The band of the bend of CH bonded to two C and Hf (mixed with the C-C stretch of CH bonded to two C and Hf; the 4th highest in wavenumber of 6 such; 2 modes per cell) at the reacting site after the step Si-H* + HfCp(NMe2)3 → Si-Hf(C5H5)(NMe2)2* + HNMe2 on hydrogen-terminated silicon (100)-(2×1) with one hydrogen atom at each end of every dimer (1.2 nm² cell) was studied in PBEsol (remark: the product may have lower forms), where its harmonic band position averaged over modes with intensities as weights equals 1002 cm^-1.